Within HSE06 (partly with r²SCAN force constants) + T-matrix and Boltzmann transport, Cuᵢ in boron nitride (F4̄3m, No. 216) (charge +1, defect conc. 1E20 cm-3, w/o free-carrier scattering) (remark: the same calculation in r2SCAN missed its lab check on dopants that give free carriers; the defect's scattering is probably a little low; may not be converged in the phonon mesh; from a small supercell, whose images affect the defect strongly) is found to have a lattice thermal conductivity at 300 K (with only the defect's force-constant change, as if it had no mass) of 256 W/(m K). Within r²SCAN + T-matrix and Boltzmann transport, Pt_C in zinc blende carborundum (defect charge +2, carrier-phonon scattering not included) (remark: this method missed its lab check on dopants that give free carriers; the defect's scattering is probably a little low; rough, as it's largely extrapolated to long waves) is found to have a lattice thermal conductivity at 300 K (1e21 defects/cm³) of 41.1 W/(m K). Interstitial H in bixbyite In2O3 (Ia-3) (charge +1, no free-carrier scattering, 1e20 defects/cm³) was studied in HSE06 (partly with r²SCAN force constants) + T-matrix and Boltzmann transport (remark: the same calculation in r2SCAN missed its lab check on dopants that give free carriers; the defect's scattering is probably a little low), where its lattice thermal conductivity at 300 K (with only the defect's force-constant change, as if it had no mass) equals 12.2 W/(m K). Ce on Mg's site in MgO (Fm-3m) (charge +2, no free-carrier scattering) was studied in HSE06 (partly with r²SCAN force constants) + T-matrix and Boltzmann transport (remark: the same calculation in r2SCAN missed its lab check on dopants that give free carriers; the defect's scattering is probably a little low), where its lattice thermal conductivity at 300 K (1e17 defects/cm³) equals 54.8 W/(m K), its lattice thermal conductivity at 300 K (1e18 defects/cm³) equals 54.4 W/(m K), its lattice thermal conductivity at 300 K (1e19 defects/cm³) equals 50.8 W/(m K), its lattice thermal conductivity at 300 K (1e20 defects/cm³) equals 35.1 W/(m K) and its lattice thermal conductivity at 300 K (1e21 defects/cm³) equals 13.7 W/(m K). K_Al in sapphire (aluminium oxide) (off-centre K configuration, q = -2, n_def = 1 × 10^20 cm^-3, phonon–electron scattering omitted, directional avg.) was studied in PBEsol (partly with r²SCAN force constants) + T-matrix and Boltzmann transport (remark: the same calculation in r2SCAN missed its lab check on dopants that give free carriers), where its lattice thermal conductivity at 300 K (with only the defect's mass change) equals 35.8 W/(m K). Oᵢ in beta-trisilicon tetranitride (P6₃/m, No. 176) (with 1 × 10²⁰ cm⁻³ of charge-neutral defects) was studied in PBEsol (partly with r²SCAN force constants) + T-matrix and Boltzmann transport (remark: the same calculation in r2SCAN missed its lab check; this method makes the pure crystal's conductivity far too high), where its lattice thermal conductivity at 300 K (perpendicular to c) equals 81.1 W/(m K) and its lattice thermal conductivity at 300 K (along c) equals 163 W/(m K). Within PBEsol (partly with r²SCAN force constants) + T-matrix and Boltzmann transport, Cr_Si in zinc blende GeSi (ordered supercell, q = 0, 2 unpaired spins, defect density 1e20 cm⁻³) (remark: the same calculation in r2SCAN missed its lab check; leaves out scattering by the defect's spin or reorientation; from a small supercell, whose images affect the defect strongly; the real, disordered material conducts heat much less well) is found to have a lattice thermal conductivity at 300 K (free paths limited by boundaries to 20 nm) of 6.99 W/(m K), a lattice thermal conductivity at 300 K (free paths limited by boundaries to 100 nm) of 13.7 W/(m K) and a lattice thermal conductivity at 300 K (free paths limited by boundaries to 1000 nm) of 24.6 W/(m K). Within r²SCAN + T-matrix and Boltzmann transport, P_Ga in gallium(III) arsenide (neutral charge state) (remark: this method missed its lab check) is found to have a lattice thermal conductivity at 300 K (1e17 defects/cm³) of 42.2 W/(m K), a lattice thermal conductivity at 300 K (1e18 defects/cm³) of 39.8 W/(m K), a lattice thermal conductivity at 300 K (1e19 defects/cm³) of 30.7 W/(m K), a lattice thermal conductivity at 300 K (1e20 defects/cm³) of 16.2 W/(m K) and a lattice thermal conductivity at 300 K (1e21 defects/cm³) of 5.08 W/(m K).